Within r²SCAN, a Ga atom (bonded to 5 O; 3.51 Å from the defect) at an O vacancy (charge 0; the missing O was bonded to 3 In and 1 Ga; nearest metals Ga at 1.7 Å, In at 2.0 Å, In at 2.5 Å, In at 2.7 Å and In at 3.2 Å) in In-Ga-O in the amorphous phase (In:Ga at. ratio 1:1) (remark: such values missed their lab check; a learned potential made the glass; it may ionize in a larger cell) is found to have a nuclear quadrupole coupling constant C_Q of ⁷¹Ga of 18.0 MHz and an electric field gradient asymmetry parameter of 0.79.